Computed values

DFT-r2SCAN run on V2B(103) in I4/mcm finished: work function = 4.15 eV
DFT-r2SCAN run on NdCd6 in P4/mmm, (001) surface finished: work function = 3.39 eV
DFT-r2SCAN run on BeFe2(211) in I4/mcm finished: work function = 4.56 eV
DFT-r2SCAN run on GaTiGe(151) in Cmcm finished: work function = 4.09 eV
DFT-r2SCAN run on Li2BaPb3 in P6/mmm, (30-31) surface finished: work function = 3.41 eV
DFT-r2SCAN run on Pd4YAs2(211) in P42/mnm finished: work function = 4.52 eV
DFT-r2SCAN run on Li5Mg2Ag5 in C2/m, (010) surface finished: work function = 3.59 eV
DFT-r2SCAN run on anti-ThCr2Si2-type Er2BiO2 in I4/mmm, (102) surface finished: work function = 3.63 eV
DFT-PBEsol run on Cd3Ti4(110) in I4/mmm finished: work function = 4.06 eV
DFT-r2SCAN run on Be2Ta3(301) in P4/mbm finished: work function = 4.26 eV
DFT-r2SCAN run on Ir2Sc6O(110) in P21/c finished: work function = 3.18 eV
r2SCAN+rVV10 run on Th4SiBi3(10-1) in P2/c finished: work function = 3.54 eV
DFT-r2SCAN run on USn3 in Pm-3m, (221) surface finished: work function = 3.86 eV
DFT-r2SCAN run on CaHg2 in P6/mmm, (10-11) surface finished: work function = 3.32 eV
DFT-r2SCAN run on Sc2La2O(01-13) in P-3m1 finished: work function = 2.90 eV
DFT-r2SCAN run on Al4Mg8La(310) in I4/mmm finished: work function = 3.78 eV
DFT-r2SCAN run on A15 GaMo3(221) in Pm-3n finished: work function = 4.17 eV
DFT-r2SCAN run on TiSc4N5(110) in I4/mmm finished: work function = 2.61 eV
DFT-r2SCAN run on Al4Fe3Mn2(109) in I4/mmm finished: work function = 4.58 eV
DFT-r2SCAN run on Pa2Co6B in Fm-3m, (331) surface finished: work function = 4.09 eV
DFT-r2SCAN run on Au4MgSc3(0001) in R-3m finished: work function = 3.88 eV
DFT-r2SCAN run on ordered ScIn1.5Al0.5(100) in Cmmm finished: work function = 3.93 eV
r2SCAN+rVV10 run on Sn4NaSe8(0001) in R-3m finished: work function = 3.69 eV
r2SCAN+rVV10 run on GaSb2Te(110) in P4/mmm finished: work function = 4.51 eV